Relaxed structures from a DFT study of the reaction CuI* + Al* → AlI* + Cu* on Al-terminated θ-CuAl2(001) precovered with 15.7 Al per nm²

They can include metastable forms and reference structures, such as a clean host or a free molecule. Learned potentials proposed many of the starting structures, and made any amorphous part.

A slab (Al87Cu24), relaxed in rev-vdW-DF2 with the first 48 atoms held:
111
Lattice="12.0884 0 0 0 12.0884 0 0 0 27.5" pbc="T T F"
Al 3.979 0.957 6
Al 10.023 0.957 6
Al 0.957 2.065 6
Al 7.001 2.065 6
Al 5.088 3.979 6
Al 11.132 3.979 6
Al 2.065 5.088 6
Al 8.11 5.088 6
Al 3.979 7.001 6
Al 10.023 7.001 6
Al 0.957 8.11 6
Al 7.001 8.11 6
Al 5.088 10.023 6
Al 11.132 10.023 6
Al 2.065 11.132 6
Al 8.11 11.132 6
Cu 0 0 7.218
Cu 6.044 0 7.218
Cu 3.022 3.022 7.218
Cu 9.066 3.022 7.218
Cu 0 6.044 7.218
Cu 6.044 6.044 7.218
Cu 3.022 9.066 7.218
Cu 9.066 9.066 7.218
Al 2.065 0.957 8.435
Al 8.11 0.957 8.435
Al 5.088 2.065 8.435
Al 11.132 2.065 8.435
Al 0.957 3.979 8.435
Al 7.001 3.979 8.435
Al 3.979 5.088 8.435
Al 10.023 5.088 8.435
Al 2.065 7.001 8.435
Al 8.11 7.001 8.435
Al 5.088 8.11 8.435
Al 11.132 8.11 8.435
Al 0.957 10.023 8.435
Al 7.001 10.023 8.435
Al 3.979 11.132 8.435
Al 10.023 11.132 8.435
Cu 0 0 9.653
Cu 6.044 0 9.653
Cu 3.022 3.022 9.653
Cu 9.066 3.022 9.653
Cu 0 6.044 9.653
Cu 6.044 6.044 9.653
Cu 3.022 9.066 9.653
Cu 9.066 9.066 9.653
Al 3.973 0.941 10.777
Al 9.991 0.925 10.803
Al 0.941 2.078 10.815
Al 7.002 2.077 10.805
Al 5.04 4.03 10.84
Al 11.143 3.964 10.816
Al 8.098 5.107 10.782
Al 10.008 6.996 10.778
Al 1.009 8.063 10.84
Al 6.986 8.135 10.837
Al 5.113 10.008 10.838
Al 11.144 10.025 10.805
Al 2.085 11.12 10.781
Al 2.074 5.096 10.864
Al 3.98 7.002 10.885
Al 8.098 11.119 10.875
Cu 0.013 -0.001 12.111
Cu 6.104 0.012 12.14
Cu 2.971 3.021 12.127
Cu 9.064 3.037 12.111
Cu 12.087 5.994 12.127
Cu 6.005 6.072 12.136
Cu 3.053 9.027 12.137
Cu 9.082 9.126 12.14
Al 2.151 0.853 13.038
Al 5.11 2.152 12.962
Al 6.999 3.971 13.039
Al 9.918 5.173 13.042
Al 11.223 8.134 12.96
Al 0.952 10.024 13.041
Al 11.131 2.066 13.075
Al 8.028 7.112 13.16
Al 4.089 11.051 13.165
Al 8.173 1.001 13.265
Al 0.962 3.986 13.323
Al 3.92 5.08 13.293
Al 2.056 6.943 13.294
Al 10.066 11.195 13.268
Al 5.119 8.138 13.383
Al 7.041 10.06 13.434
Al 5.932 0.29 14.739
Al 9.365 8.952 14.741
Al 3.104 2.759 14.787
Al 6.161 5.872 14.771
Al 11.822 6.129 14.789
Al 2.855 9.183 14.77
Al 8.99 3.305 14.914
Al 0.279 12.021 14.911
Al 9.854 0.791 15.431
Al 5.915 3.123 15.37
Al 0.105 8.942 15.37
Al 11.781 2.731 15.516
Al 9.055 6.088 15.489
Al 3.058 12.085 15.489
Al 7.135 8.124 15.926
Al 5.075 10.183 15.981
Al 7.806 10.831 16.118
Al 1.456 4.479 16.165
Al 4.085 4.871 16.228
Al 1.846 7.108 16.228
Al 4.507 7.534 16.184
Al 7.577 1.464 16.553
Al 10.53 10.603 16.55
